Calculated properties

We ran r²SCAN+U on triclinic InMo7(P2O7)8 [P-1] and found that its maximum magnetic moment on an individual atom is 1.15 μB, its net magnetization is 0.15 T and its energy gain of the FM state over the most stable alternative spin configuration is 1 meV per magnetic atom.